Compound & Symmetry & System & Functional & Remark & Result \\
\hline
beta-Si$_{3}$N$_{4}$ & P6$_{3}$/m & nearest-neighbor P$_{Si}$–V$_{N}$ pair, charge -3, spin 1/2, on the N site with 3 Si at a mean 1.74 Å, about Cs symmetry, nucleus: N with 2 Si at 1.62 to 1.63 Å, 2.51 Å from the atom with the most spin, mean of 2 alike & HSE06 & its atoms moved far from the named sites & smallest-magnitude principal value of the ¹⁴N hyperfine tensor 7.10 MHz; intermediate-magnitude principal value of the ¹⁴N hyperfine tensor 7.19 MHz; largest-magnitude principal value of the ¹⁴N hyperfine tensor 12.8 MHz; core polarisation term of the ¹⁴N isotropic HFCC -1.56 MHz \\
Co diffusion along the bcc Nb Σ3[1$\bar{1}$0](111) STGB & - & - & PBEsol & the same calculation in r2SCAN missed its lab check; the interface's composition is only metastable; a lower structure of the clean boundary exists & diffusion barrier of the Co_NbV_Nb pair along [1$\bar{1}$0] 1.94 eV; diffusion barrier of the Co_NbV_Nb pair along [11$\bar{2}$] 1.97 eV; cobalt interstitial or interstitialcy migration barrier in the [1$\bar{1}$0] direction 2.02 eV; cobalt interstitial or interstitialcy migration barrier in the [11$\bar{2}$] direction 2.02 eV \\
polar orthorhombic (Pca21) HfO2 with Bi on 6.25% of the cation sites and compensating vacancies on 1.56% of the O sites & - & stress-free, one quasi-random Hf30Bi2O63 cell, lowest unconstrained path found for polarization reversal in 32 formula units & LDA & not checked against measurements & polarization reversal barrier 48.1 meV per formula unit \\
a 5-layer stack of BN in Ab Ca Ac Ca Ac stacking & - & sites lettered from the bottom, anions in capitals & r²SCAN+rVV10 & not checked against measurements & V_5 − V_4 (mean electrostatic potential at each layer's atoms, layers numbered from the bottom) -26.4 mV; upward e⁻ transfer (layer 4 → layer 5) 0.17 ×10¹² cm⁻² \\
Ge(111) surface covered with adsorbed chlorine & - & reaction SiH4(g) + Cl* → H* + SiH3Cl(g) (exchange with a surface group; the two bonds swap partners) at a surface Ge atom, 1.25 nm² cell & HSE06-D3(BJ)//r²SCAN+rVV10 with a CCSD(T) cluster correction & not checked against measurements & energy of adsorption before reaction, with negative values for bound states -0.17 eV; overall reaction energy, from separated reactants to separated products -0.26 eV; energy of the adsorbed products relative to the separated reactants, before desorption -0.55 eV; E$_{des}$ of the gaseous product 0.29 eV \\
one Pd atom on freestanding single-layer h-BN with an isolated N monovacancy & - & - & rev-vdW-DF2 on r²SCAN+rVV10 geometries & not checked against measurements & top-to-bottom penetration barrier (E$_{b}$) from the as-landed adsorbed state 3.83 eV; E$_{b}$(bottom→top) through the sheet, referenced to the landing site 3.83 eV \\
amorphous SiO$_{2}$ surface with an OH density of 4.1 nm⁻² & - & reaction O-H* + Ru(EtCp)(dmpd) → O-Ru(EtCp)* + Hdmpd (Ru(EtCp)(dmpd) = (2,4-dimethylpentadienyl)(ethylcyclopentadienyl)ruthenium) at a full inhibitor layer of acetic acid (bound by AcOH + OH* → C2H3O2* + H2O; 3.4 per nm²), less one molecule per cell,, 1.45 nm² cell, gas at 10 Pa & transition-state theory on r²SCAN+rVV10 & not checked against measurements; one patch of a glass that a learned potential made; the slab has a lower form; with estimated vibrations & Arrhenius parameter E$_{a}$ for the rate constant from the adsorbed state at 250 °C 1.35 eV; log10 of the attempt frequency for reaction from the adsorbed state in s⁻¹ at 250 °C 13.6; log10 of the forward rate constant from the adsorbed state (s⁻¹) at 250 °C 0.6; log10(k_−1/s⁻¹) for the reverse step at 250 °C 4.2; −k$_{B}$ d ln k$_{des}$/d(1/T) of the gaseous product at 250 °C 1.34 eV; log10(ν$_{des}$ / s⁻¹) of the gaseous product at 250 °C 19.6 \\
zinc-blende SiGe & - & Ge$_{i}$, an ordered alloy, net spin 0 μB at charge +2 and 1 μB at charge +1 & HSE06 & one charge is never the lowest (negative U) & ΔQ (+2/+1) 1.77 amu^½ Å; maximum atomic displacement between charge states +2 and +1 0.08 Å \\